Q: What does DFT-r2SCAN give for TaFe$_{2}$Pb$_{3}$O$_{9}$ (P$\bar{3}$m1, no. 164)?
A: The DOS within ~0.4 eV of E$_{F}$ is 0.138 states/eV per atom, the spin polarization near the Fermi level is 52.75 % and the largest local spin magnetic moment μ$_{spin}$ is 3.751 Bohr magnetons.

Task: estimate the DFT-r2SCAN result for ZrGa$_{2}$ (Cmmm, no. 65).
Answer: DOS within ~0.4 eV of E$_{F}$ 0.333 states/eV per atom

Task: estimate the DFT-r2SCAN result for Nb-site In (In$_{\mathrm{Nb}}$) in δ′-NbN (on 1 of 18 sublattice sites).
Answer: DOS within ~0.4 eV of E$_{F}$ 0.257 states/eV per atom

Q: What does vdW-DF2 give for MgYIr$_{4}$ (F$\bar{4}$3m, no. 216)?
A: The DOS within ~0.4 eV of E$_{F}$ is 0.927 states/eV per atom, the isotropic shear modulus μ (Hill approximation) is 32.67 GPa, the Hill Young's modulus E$_{H}$ is 91.79 GPa, the second-order elastic constant C$_{11}$ is 175.4 GPa, the second-order elastic constant C$_{12}$ is 153.8 GPa and the second-order elastic constant C$_{44}$ is 65.66 GPa.

Task: estimate the DFT-r2SCAN result for Hf5IrGa2 (Fmmm).
Answer: DOS within ~0.4 eV of E$_{F}$ 0.946 states/eV per atom

Task: estimate the r2SCAN+SOC result for Hg substituting for Zn (next to 4 Hf, 4 Y and 3 Zn) in Y2Hf3Zn2 (R3m) (1 in 8).
Answer: DOS within ~0.4 eV of E$_{F}$ 0.667 states/eV per atom

Q: What does SCAN+rVV10 give for a neutral Te-site vacancy (V$_{\mathrm{Te}}$) (site 2 of 2) in Pt$_{5}$S$_{5}$Se$_{3}$Te$_{2}$ (P3m1, no. 156) (45-atom supercell)?
A: The DOS within ~0.4 eV of E$_{F}$ is 0.245 states/eV per atom.

Task: estimate the OFR2 result for Al-site In (In$_{\mathrm{Al}}$) in ZrRhAl$_{2}$ (P4/mmm, no. 123) (on 1 of 16 sublattice sites).
Answer: DOS within ~0.4 eV of E$_{F}$ 0.576 states/eV per atom

Q: What does DFT-r2SCAN give for Sc$_{3}$CoIn$_{2}$ (P4/mmm, no. 123)?
A: The DOS within ~0.4 eV of E$_{F}$ is 0.402 states/eV per atom, the spin polarization near the Fermi level is 3.92 % and the largest local spin magnetic moment μ$_{spin}$ is 1.584 Bohr magnetons.

Task: estimate the MS0 result for La-site Zr (Zr$_{\mathrm{La}}$) (next to 12 La) in La$_{5}$Au (P4/mmm, no. 123) (on 1 of 20 sublattice sites).
Answer: DOS within ~0.4 eV of E$_{F}$ 1.255 states/eV per atom

Q: What does DFT-HSE06 give for PdSe$_{2}$ (Pa$\bar{3}$, no. 205)?
A: The DOS within ~0.4 eV of E$_{F}$ is 0.448 states/eV per atom.

Task: estimate the DFT-r2SCAN result for Ca-site Er (Er$_{\mathrm{Ca}}$) (6-fold site) in Ca$_{5}$Ir$_{3}$O$_{12}$ (P$\bar{6}$2m, no. 189) (on 1 of 10 sublattice sites).
Answer: DOS within ~0.4 eV of E$_{F}$ 0.270 states/eV per atom, spin polarization near the Fermi level -76.25 % and largest local spin magnetic moment μ$_{spin}$ 2.932 Bohr magnetons

Task: estimate the rev-vdW-DF2 result for Nb$_{2}$WMoSe$_{8}$ (P$\bar{6}$m2, no. 187).
Answer: DOS within ~0.4 eV of E$_{F}$ 0.420 states/eV per atom

Q: What does optB88-vdW give for a neutral Cu-site vacancy (V$_{\mathrm{Cu}}$) in La$_{2}$PdCuGe$_{2}$ (P$\bar{6}$m2, no. 187) (24-atom supercell)?
A: The DOS within ~0.4 eV of E$_{F}$ is 0.654 states/eV per atom.

Q: What does r2SCAN+SOC give for a neutral Ca-site vacancy (V$_{\mathrm{Ca}}$) in Sr$_{2}$CaCu$_{2}$ (P4/mbm, no. 127) (30-atom supercell)?
A: The DOS within ~0.4 eV of E$_{F}$ is 0.628 states/eV per atom.

Task: estimate the HISS result for Pt$_{3}$Pd$_{2}$Ga (C2/m, no. 12).
Answer: DOS within ~0.4 eV of E$_{F}$ 0.641 states/eV per atom

Q: What does DFT-PBEsol give for Ba$_{2}$In$_{7}$Al (P$\bar{4}$m2, no. 115)?
A: The DOS within ~0.4 eV of E$_{F}$ is 0.304 states/eV per atom.

Task: estimate the GFN1-xTB (tight binding) result for GeCSi$_{6}$ (Cmm2, no. 35).
Answer: DOS within ~0.4 eV of E$_{F}$ 0.131 states/eV per atom

Task: estimate the DFT-r2SCAN result for a neutral native Cu interstitial (Cu$_{\mathrm{i}}$) in CuPtF$_{6}$ (P$\bar{3}$1c, no. 163) (48-atom supercell) (remark: doubtful: the cells may differ in a second way, such as a distortion that only some of them made, so their differences needn't come from the stated change).
Answer: DOS within ~0.4 eV of E$_{F}$ 0.280 states/eV per atom

Q: What does DFT-HSE06 give for Bi substituting for P in YCo2P2 (P-3m1) (1 in 12)?
A: The DOS within ~0.4 eV of E$_{F}$ is 0.423 states/eV per atom.

Q: What does DFT-HSE06 give for W-site Nb (Nb$_{\mathrm{W}}$) in Zr$_{2}$WMo$_{3}$ (R$\bar{3}$m, no. 166) (on 1 of 4 sublattice sites)?
A: The DOS within ~0.4 eV of E$_{F}$ is 0.450 states/eV per atom.

Task: estimate the TM result for Sn-site Be (Be$_{\mathrm{Sn}}$) in Ti$_{3}$Sn (Pm$\bar{3}$m, no. 221) (on 1 of 8 sublattice sites).
Answer: DOS within ~0.4 eV of E$_{F}$ 1.408 states/eV per atom

Q: What does DFT-HSE06 give for Ba5Ag (P4/mmm)?
A: The DOS within ~0.4 eV of E$_{F}$ is 1.188 states/eV per atom.

Q: What does DFT-PBEsol give for Ni-site In (In$_{\mathrm{Ni}}$) in FePt$_{2}$Ni (P4/mmm, no. 123) (on 1 of 8 sublattice sites)?
A: The DOS within ~0.4 eV of E$_{F}$ is 0.954 states/eV per atom, the spin polarization near the Fermi level is -56.98 % and the largest local spin magnetic moment μ$_{spin}$ is 3.177 Bohr magnetons.

Task: estimate the mBEEF result for SrRhIrGe$_{2}$ (I$\bar{4}$m2, no. 119).
Answer: DOS within ~0.4 eV of E$_{F}$ 0.280 states/eV per atom

Q: What does GFN1-xTB (tight binding) give for a neutral Ge-site vacancy (V$_{\mathrm{Ge}}$) (site 2 of 5) in SnGe$_{7}$ (C2/m, no. 12) (32-atom supercell)?
A: The DOS within ~0.4 eV of E$_{F}$ is 0.283 states/eV per atom.

Q: What does DFT-r2SCAN give for Rb-site Ba (Ba$_{\mathrm{Rb}}$) in Rb$_{2}$VCl$_{4}$Br$_{2}$ (I4/mmm, no. 139) (on 1 of 8 sublattice sites)?
A: The DOS within ~0.4 eV of E$_{F}$ is 0.246 states/eV per atom, the spin polarization near the Fermi level is 99.92 %, the total spin magnetic moment of the cell is 5 Bohr magnetons and the largest local spin magnetic moment μ$_{spin}$ is 1.235 Bohr magnetons.

Q: What does DFT-r2SCAN give for Ti-site Ag (Ag$_{\mathrm{Ti}}$) in Ti$_{2}$Mo$_{3}$Si$_{3}$ (C2/c, no. 15) (on 1 of 8 sublattice sites)?
A: The DOS within ~0.4 eV of E$_{F}$ is 0.583 states/eV per atom.

Q: What does optB88-vdW give for Hg substituting for Au in Pd3Au2In2 (R-3m) (1 in 8)?
A: The DOS within ~0.4 eV of E$_{F}$ is 0.344 states/eV per atom.

Task: estimate the DFT-PBEsol result for La$_{2}$PtCuGe$_{4}$ (C2, no. 5).
Answer: DOS within ~0.4 eV of E$_{F}$ 0.355 states/eV per atom

Task: estimate the DFT-PBEsol result for SrHf$_{15}$C$_{16}$ (Im$\bar{3}$m, no. 229).
Answer: DOS within ~0.4 eV of E$_{F}$ 0.219 states/eV per atom

Task: estimate the DFT-HSE06 result for Zr substituting for Hf in Ti3HfCN3 (Pm-3m) (1 in 4).
Answer: DOS within ~0.4 eV of E$_{F}$ 0.311 states/eV per atom